{"formula": "clean Si(001)-2×1", "case": "band of the twist of GeH2 bonded to two Ge (one mode per cell) at the reacting site after the step Ge2H6(g) → Ge2H5* + H* (at the two atoms of one dimer (bare Ge and bare Ge)), 2.4 nm² cell", "xc": "r2SCAN+rVV10", "remark": "the product may have lower forms", "band position (harmonic approximation) [cm-1]": 611, "ω_harm (D in place of H) [cm-1]": 436}
{"formula": "hydroxylated α-cristobalite SiO2(101) (single silanols, 4.9 OH/nm²)", "case": "band of the O-H stretch of OH bonded to Si (one mode per cell) at the reacting site before the step O-SiMe3* + AlMe2(OiPr) → O-AlMe(OiPr)* + SiMe4 (earlier: SiMe3(NMe2) binds at O-H and loses NMe2 as HNMe2), 1.6 nm² surface cell", "xc": "r2SCAN+rVV10", "remark": "such values missed their lab check in r2SCAN+rVV10", "band position (harmonic approximation) [cm-1]": 3783, "anharmonic frequency (Morse estimate) [cm-1]": 3595, "ω_harm (D in place of H) [cm-1]": 2755}
{"formula": "β-Si3N4(0001) surface terminated with 6.0 NH2 and 6.0 NH per nm²", "case": "band of the scissor of NH2 bonded to Si (5 modes per cell) at the reacting site before the step Ru(dmbd)(CO)3 → Ru(dmbd)(CO)2* + CO (dmbd = 2,3-dimethylbutadiene), 1.5 nm² surface cell", "xc": "r2SCAN+rVV10", "remark": "such values missed their lab check in r2SCAN+rVV10", "intensity-weighted harmonic frequency ΣI_iω_i/ΣI_i [cm-1]": 1532, "ω_harm (D in place of H) [cm-1]": 1151}
{"formula": "amorphous InGaZnO4 with 6.9 OH per nm²", "case": "band of the O-H stretch of OH bonded to Ga (one mode per cell) at the reacting site before the step O-H* + O-AlMe2* → (O)2AlMe* + CH4 (earlier: AlMe3 monomer binds at O-H and loses Me as CH4), 1.2 nm² cell", "xc": "rev-vdW-DF2", "remark": "such values missed their lab check in r2SCAN+rVV10; one small patch, and a learned potential made the glass", "band position (harmonic approximation) [cm-1]": 3671}
{"formula": "hydroxylated (001) surface of monoclinic HfO2 with 7.6 bridging OH groups per nm²", "case": "band of the Hf-O stretch of O bonded to Hf and Mo (mixed with the antisymmetric Hf-O stretch of OH bonded to two Hf; one mode per cell) at the reacting site after the step O-H* + MoO2Cl2 → O-MoO2Cl* + HCl, 1.1 nm² surface cell", "xc": "rev-vdW-DF2", "remark": "such values missed their lab check in r2SCAN+rVV10; the product may have lower forms; less sure, as it couples to atoms that were held", "band position (harmonic approximation) [cm-1]": 406}
{"formula": "hydroxylated alpha-Al2O3 (0001) carrying 15.3 × 10¹⁴ bridging OH/cm²", "case": "band of the rock of CH3 bonded to C (mixed with the C-C stretch of CH3 bonded to C; 2 modes per cell) at the reacting site after the step O-H* + Ru(EtCp)2 → O-Ru(EtCp)* + EtCpH, 1.4 nm² surface cell", "xc": "r2SCAN+rVV10", "remark": "such values missed their lab check in r2SCAN+rVV10; the product may have lower forms", "intensity-weighted harmonic frequency ΣI_iω_i/ΣI_i [cm-1]": 1083, "ω_harm (D in place of H) [cm-1]": 889}
{"formula": "clean Ru(0001)", "case": "band of the symmetric Ru-C stretch of CH2 bonded to three Ru (one mode per cell) at the reacting site after the step Me* → CH2* + H* (earlier: Me is adsorbed alone), 1.0 nm² surface cell", "xc": "GGA-PBEsol", "remark": "such values missed their lab check in r2SCAN+rVV10; the product may have lower forms", "band position (harmonic approximation) [cm-1]": 551}